Task: estimate the ωB97M-V//ωB97X-D3(BJ) result for the gas-phase dissociative electron attachment e⁻ + Et2S → CH3CH2SCH2CH2 + H⁻ (parent molecule: diethyl sulfide) (remark: not checked against measurements).
Answer: thermodynamic energy threshold E_thr at 0 K 3.49 eV

Task: estimate the LAK on r2SCAN geometries result for an O atom (neighbours In at 2.07 Å (which has 5 O), Zn at 2.12 Å (4 O), In at 2.21 Å (6 O), In at 2.55 Å (5 O); 2.93 Å from the defect) at an O vacancy (charge +2; the missing O was bonded to 3 In; nearest metals In at 1.9 Å, In at 2.1 Å, In at 2.6 Å, Zn at 2.9 Å and Zn at 3.3 Å) in amorphous In-Zn oxide (In:Zn = 1:1) (remark: such values missed their lab check; a learned potential made the glass).
Answer: ¹⁷O quadrupolar coupling constant C_Q -2.43 MHz and asymmetry ηQ of the quadrupole coupling tensor 0.62